Formula; System; Functional; Remark; s contribution to the local spin moment in the PAW sphere [electrons]; on-site p spin magnetisation within the PAW radius [electrons]
a-InGaZnO₄ (low density, 5.53 g/cc); "O atom (neighbours In at 2.15 Å (which has 4 O), In at 2.16 Å (6 O), Zn at 2.27 Å (5 O), In at 2.29 Å (5 O); 3.55 Å from the defect) at an O vacancy holding one H (charge 0; as H on metal; the missing O was bonded to 2 In and 1 Ga; nearest metals Ga at 1.7 Å, In at 2.6 Å, Ga at 2.9 Å, Zn at 3.2 Å and Ga at 3.5 Å)"; LAK on r2SCAN geometries; "a learned potential made the glass; it may ionize in a larger cell; this form is never the stable one in HSE06"; 0.009; 0.048